Computed values

Within DFT-r2SCAN, Cl substituting for Al at the metastable form of the coincidence interface of RuAl(110) with O-terminated α-quartz SiO2(0001) (one solute atom per 1.26 nm², matched at 10:6 surface cells, rotated by 0°, SiO2 strained by 1.1% and -1%) (remark: not checked against measurements; an idealized interface, with no sites tried inside the SiO2; the partner has distorted; the clean interface may be only metastable; may not be fully relaxed; the host has moments that may be an artifact; the interface was relaxed in a higher electronic state; the conductor would break within itself first; the fracture surfaces are metastable; the bare oxygen-rich face may have a lower form) is found to have an EFS^seg, bulk RuAl substitutional site to RuAl fracture surface (negative if bound) of -5.85 eV.